Compound & Symmetry & Case & Theory & Energy relative to the P-43m order [meV/atom] \\
\hline
Zn$_3$HgTe$_4$ & Amm2 & Ima2 ordering & Stillinger-Weber (force field) & 1.972 \\